crystal  symmetry  system  theory  remark  result
TiSi2  Cmcm, no. 63  N_i diffusion, along [001], where transport is fastest, 1 bar N2 atmosphere, treated as an ideal dilute solution without compound formation  RPBE + harmonic transition-state theory on rescaled r2SCAN geometries and vibrations  not checked against measurements; an unconverged hop may be higher  base-10 logarithm of the permeability in atoms per meter per second at 100 °C -15.7; base-10 logarithm of the permeability in atoms per meter per second at 400 °C -0.7; base-10 logarithm of the permeability in atoms per meter per second at 800 °C 6.3
Ta dissolved interstitially in low-k organosilicate glass (SiCOH) with two CH3 groups for every three Si  -  in charge state +1, EF = (E_VBM + E_CBM)/2, averaged over the most favourable site per cell  r2SCAN+rVV10 on r2SCAN geometries  not checked against measurements; the glass is a bond-switching model  E_sol vs. bulk Ta 3.66 eV; E_sol (ref. free Ta atom) -4.64 eV
Mo(C6H6)2* on Si-terminated tetragonal MoSi2(112) with Cl* preadsorbed at 6.1 nm⁻²  -  cell cross-section 1.65 nm^2  rev-vdW-DF2  the surface itself rearranges; includes a transfer of charge that depends on the cell, and is probably overstated; the search may have missed a lower arrangement of the layer; may include a further rebuilding of the surface  net Bader charge of the adsorbate 0.63 e; adsorption-induced work function shift Δφ -1.78 eV; harmonic ν_max of the adsorbate 3116 1/cm
GaAl3P4  P-43m  interstitial Zn, an ordered alloy  hybrid DFT (HSE06)  a lower state may be missing; the guest may have taken a host atom's site; this method missed its lab check  trap level Et − Ev (2+/0) 1.42 eV; trap depth Ec − Et (2+/0) 0.89 eV
reaction N2H4* → 2 NH2* on Ir(111) precovered with 1.9 hfac per nm²  -  1.61 nm² cell, hfac: hexafluoroacetylacetonate  harmonic transition-state theory on optB88-vdW//rev-vdW-DF2  the same calculation in rev-vdW-DF2 missed its lab check on clean surfaces' barriers; the barrier may be too low, as DFT didn't follow the whole path  lg(k_fwd/s⁻¹) at 200 °C 9.5; lg(k_fwd/s⁻¹) at 300 °C 10.2; lg(k_fwd/s⁻¹) at 400 °C 10.7
amorphous SiO2 with 2.1 OSiMe3 and 2.1 OH per nm²  -  one impact of a neutral 25 eV Ar atom, incident along the normal, on a line that passes 1.65 Å from H 1.5 Å above the top and 0.92 Å from O 1.2 Å below the top, slab at 0 K, depths below the host's highest atom, negative above it  r2SCAN molecular dynamics  the total energy wasn't well conserved; one trajectory, not a mean; a learned potential made the glass  lattice kinetic energy of the slab at time 37.4 fs 1.68 eV; lattice kinetic energy of the slab at time 40 fs 3.17 eV; lattice kinetic energy of the slab at time 77 fs 10.18 eV; lattice kinetic energy of the slab at time 136.3 fs 10.50 eV; lattice kinetic energy of the slab at time 225 fs 9.30 eV; lattice kinetic energy of the slab at time 330.9 fs 7.99 eV
TaI5 + CH3CH2OH → Ta(CH3CH2O)I4 + HI (gas-phase protonolysis)  -  -  ωB97M-V//ωB97X-D3(BJ)  this method missed its lab check on transition metals' reaction enthalpies  298 K reaction enthalpy -70.1 kJ/mol; ΔGr at 1 bar and 100 °C -67.7 kJ/mol; ΔGr at 1 bar and 200 °C -66.8 kJ/mol; ΔGr at 1 bar and 300 °C -65.9 kJ/mol; ΔGr at 1 bar and 400 °C -65.0 kJ/mol
alpha-Al2O3  R-3c, no. 167  Mg_Al-Vac_Al pair, most favourable atomic arrangement for each defect charge  DD-r2SCAN  the spin is unsure; not checked against measurements  relaxation volume in charge state -1 with the Fermi level at the valence band maximum 6.1 Å³; relaxation volume (charge state -1, electron reservoir at the CBM) -1.9 Å³